Computed values

crystal; symmetry; system; theory; remark; result
cassiterite (tin dioxide); -; Ga_Sn, charge -1, atom: Sn with 6 O at 2.05 to 2.09 Å, 3.1 Å from the defect; r2SCAN; -; "ground-state q_Bader(Sn) 2.57 e; Δq_Bader(Sn) relative to the pristine bulk -0.01 e"
molybdenum disilicide; I4/mmm, No. 139; Sn_Si at the (110) stacking fault, displacement vector 1/4[11̄1]; r2SCAN; -; "Bader charge on Sn at the site closest to the fault plane 0.24 e; nearest-neighbour distance of Sn at the site closest to the fault plane 2.662 Å; tin Bader net charge away from the fault (bulk-like site) 0.24 e; shortest bond length of Sn in the bulk-like region away from the fault 2.649 Å; defect relaxation volume away from the fault, in the bulk-like region 9.4 Å³"
interstitial Sn in a-SiN:H with 20 at.% H; -; charge +3 e, most stable site in each amorphous cell, cell-averaged; r2SCAN; "the glass is a bond-switching model; charge or spin leaves the guest in some cells; the guest binds to a flaw of the glass in some cells"; "Bader charge of Sn 1.45 e; total magnetic moment 1 Bohr magnetons"
single Sn atom on S-deficient freestanding monolayer 1H-NbS₂, one S atom removed from the top surface; -; adsorbed from below; rev-vdW-DF2; -; "Bader charge of Sn 0.99 e; Hirshfeld-partitioned spin magnetization on Sn 0.00 Bohr magnetons; total magnetic moment 0 Bohr magnetons; distance of closest approach between Sn and S atoms 2.60 Å; distance of closest approach between Sn and Nb atoms 3.21 Å"
one Sn atom on free-standing monolayer 1H-WSe2 with two neighbouring Se vacancies in the upper face; -; where it lands from below; r2SCAN+rVV10; -; "Bader charge of Sn 0.89 e; Hirshfeld-partitioned spin magnetization on Sn 0.00 Bohr magnetons; total magnetic moment 0 Bohr magnetons; distance of closest approach between Sn and Se atoms 2.65 Å; distance of closest approach between Sn and W atoms 3.31 Å"
tin in place of an tantalum atom in amorphous Ta₅₀Si₂₀N₃₀; -; mean of the per-site values; r2SCAN; a learned potential made the glass; "Bader charge of Sn 0.42 e; Bader region volume of the Sn atom 18.1 Å³; Sn magnetic moment 0.0 Bohr magnetons; nearest-neighbour distance from Sn 2.28 Å"
boron nitride; F4̄3m, No. 216; Sn replacing B at the coherent twin interface with (111) twin plane, twinned by rotation, not reflection, net charge +1; r2SCAN; -; "Bader charge on Sn at the site closest to the fault plane 2.22 e; nearest-neighbour distance of Sn at the site closest to the fault plane 1.888 Å; tin Bader net charge away from the fault (bulk-like site) 2.22 e; shortest bond length of Sn in the bulk-like region away from the fault 1.886 Å"
clean NiAl(110) slab; -; Sn atom (bonded to 4 N, and to Ni of the surface) of intact adsorbed Sn(NMe2)4, areal coverage of 1.08 per square nanometer; r2SCAN on r2SCAN+rVV10 geometries; partly dissociated, with a bond stretched by over 18%; "ground-state partial charge on Sn from Bader analysis 1.51 e; Sn Bader charge (core-hole state, incl. hole charge) 1.55 e; screening electrons gained by the adsorbate with the core hole (Bader count, which overstates charge transfer) 0.83"
IGZO; P2/m, No. 10; Sn_In–Oᵢ pair, Ga and Zn ordered in rows, charge +1, on the In site with 6 O at 2.15 to 2.21 Å and the O site with 1 Ga at 1.94 Å and 3 In at 2.21 to 2.23 Å, atom: Sn with 6 O at 2.05 to 2.13 Å, part of the defect; r2SCAN; -; ground-state q_Bader(Sn) 2.50 e
ruthenium; Fm3̄m, No. 225; Sn replacing Ru at the coherent twin interface with (111) twin plane; r2SCAN; -; "Bader charge on Sn at the site closest to the fault plane 0.61 e; nearest-neighbour distance of Sn at the site closest to the fault plane 2.72 Å; tin Bader net charge away from the fault (bulk-like site) 0.56 e; shortest bond length of Sn in the bulk-like region away from the fault 2.764 Å; defect relaxation volume away from the fault, in the bulk-like region 6.6 Å³"
m-hafnium oxide; -; Sn_Hf–Nᵢ pair, charge +3, atom: Sn with 6 O at 1.96 to 2.34 Å and 1 N at 2.29 Å, part of the defect; r2SCAN; -; ground-state q_Bader(Sn) 2.50 e
gaseous tin tetrachloride (SnCl4); -; Sn atom (bonded to 4 Cl), isolated molecule; r2SCAN on r2SCAN+rVV10 geometries; -; "ground-state partial charge on Sn from Bader analysis 2.03 e; Sn Bader charge (core-hole state, incl. hole charge) 2.21 e"
cobalt disilicide; Fm3̄m, No. 225; Sn_Si; r2SCAN; -; "Bader charge on Sn 0.59 e; local magnetic moment on Sn 0.0 Bohr magnetons; V_rel 10.2 Å³; shortest tin-cobalt distance 2.43 Å; shortest tin-silicon distance 2.73 Å"
added Sn atom in organosilicate glass (SiCOH), methyl-to-silicon ratio 2:3; -; charge +1 e, most stable site in each amorphous cell, cell-averaged; r2SCAN; the glass is a bond-switching model; "Bader charge of Sn 0.87 e; total magnetic moment 1 Bohr magnetons"
SiO₂(101) (α-cristobalite, single SiOH: 4.9 nm⁻²); -; Sn atom (bonded to 4 F, and to 2 O of the surface) of intact adsorbed SnF4, areal coverage of 0.61 per square nanometer; r2SCAN on r2SCAN+rVV10 geometries; -; "ground-state partial charge on Sn from Bader analysis 2.73 e; Sn Bader charge (core-hole state, incl. hole charge) 3.11 e; screening electrons gained by the adsorbate with the core hole (Bader count, which overstates charge transfer) 0.24"
wurtzite zinc oxide; -; S_O–Sn_Zn pair, charge +2, atom: Sn with 4 O at 2.00 to 2.15 Å and 1 S at 2.41 Å, part of the defect; r2SCAN; -; ground-state q_Bader(Sn) 2.25 e
clean (001)-oriented C54 TiSi₂ surface; -; "Sn atom (in C2H6NSn; bonded to N, and to Si of the surface) of reacted Sn(NMe2)4 (split into C2H6NSn (on Si and Ti), 2 × C2H6N (on Ti) and C2H6N (on Si)), areal coverage of 0.64 per square nanometer"; r2SCAN on r2SCAN+rVV10 geometries; "the thin slab distorts; the surface is metastable, as it has a lower form; other products may be lower"; "ground-state partial charge on Sn from Bader analysis 0.85 e; Sn Bader charge (core-hole state, incl. hole charge) 0.84 e; screening electrons gained by the adsorbate with the core hole (Bader count, which overstates charge transfer) 0.94"
gallium phosphide; F4̄3m, No. 216; Sn replacing Ga at the coherent twin interface with (111) twin plane, twinned by rotation, not reflection, net charge +1; r2SCAN (VASP); -; "Bader charge on Sn at the site closest to the fault plane 1.0 e; d_min(Sn–P) at the site closest to the fault plane 2.499 Å; off-site shift Δr(Sn) at the site closest to the fault 0.01 Å; tin Bader net charge away from the fault (bulk-like site) 1.0 e; d_min(Sn–P) far from the fault 2.496 Å; off-center displacement of Sn far from the fault 0.01 Å"
Sn_i in amorphous Si₃N₄; -; charge +4 e, most stable site in each amorphous cell, cell-averaged; r2SCAN; "a learned potential made the glass; charge or spin leaves the guest in some cells; an electronic state is unsure; the guest binds to a flaw of the glass in some cells"; "Bader charge of Sn 1.98 e; total magnetic moment 0 Bohr magnetons"
Sn_i in amorphous Al₂O₃; -; charge +2 e, most stable site in each amorphous cell, cell-averaged; r2SCAN; a learned potential made the glass; "Bader charge of Sn 1.43 e; total magnetic moment 0 Bohr magnetons"
TiAlN₂; I4₁/amd, No. 141; tin diffusion via vacancies, ordered compound, not a random alloy, X_N–V_N pair (X = migrating atom); r2SCAN; -; "QTAIM charge of Sn in the ground-state configuration -1.93 e; μ(Sn) in the lowest-energy state 0.0 Bohr magnetons; defect relaxation volume in the ground state 24.7 Å³; nearest tin-aluminum separation in the lowest-energy state 2.27 Å; nearest tin-titanium separation in the lowest-energy state 2.39 Å; nearest tin-nitrogen separation in the lowest-energy state 2.85 Å"
ruthenium aluminide; Pm3̄m, No. 221; tin diffusion via vacancies, replacing ruthenium, with a ruthenium-site vacancy as its partner; r2SCAN; -; "Q_B(Sn, TS) from Bader charge analysis -0.46 e; Sn magnetic moment at the saddle point 0.0 Bohr magnetons; transition-state relaxation volume 11.1 Å³; shortest Sn–Al separation in the transition-state geometry 2.78 Å; shortest Sn–Ru separation in the transition-state geometry 2.83 Å"
ditantalum nitride; P3̄1m, No. 162; Sn_Ta; r2SCAN; -; "Bader charge on Sn 0.17 e; local magnetic moment on Sn 0.0 Bohr magnetons; V_rel 4.5 Å³; shortest tin-nitrogen distance 2.33 Å; shortest tin-tantalum distance 2.90 Å"
tetragonal tin monoxide; -; V_Sn–Hᵢ pair, charge state -1; r2SCAN; -; "Sn Bader charge averaged over 2 atoms located 3.6 Å from the center of the defect 1.32 e; Sn Bader charge averaged over 2 atoms located 3.8 Å from the center of the defect 1.31 e; O Bader charge averaged over 2 atoms located 3.8 Å from the center of the defect -1.31 e; Sn Bader charge averaged over 2 atoms located 4.2 Å from the center of the defect 1.31 e; O Bader charge (one atom, 4.8 Å from the defect center) -1.32 e"
pristine Cu(111); -; Sn atom (bonded to 3 Cu of the surface) of reacted SnI4 (split into I2Sn (on Cu) and 2 × I (on Cu)), areal coverage of 1.14 per square nanometer; r2SCAN on r2SCAN+rVV10 geometries; other products may be lower; "ground-state partial charge on Sn from Bader analysis 0.65 e; Sn Bader charge (core-hole state, incl. hole charge) 0.43 e; screening electrons gained by the adsorbate with the core hole (Bader count, which overstates charge transfer) 1.12"
gaseous tin tetrafluoride (SnF4); -; Sn atom (bonded to 4 F), isolated molecule; r2SCAN on r2SCAN+rVV10 geometries; -; "ground-state partial charge on Sn from Bader analysis 2.66 e; Sn Bader charge (core-hole state, incl. hole charge) 3.08 e"
Sn_i in amorphous TaN; -; relaxed from the largest voids, site-averaged; r2SCAN; a learned potential made the glass; "Q_B(Sn) at the TS of the lowest-E_a hop 0.09 e; Bader volume of Sn at the saddle point of the lowest-barrier hop 21.1 Å³; magnetic moment of Sn at the easiest hop's saddle 0.0 Bohr magnetons; first-neighbor distance of Sn at the saddle of the hop with the lowest activation energy 2.23 Å"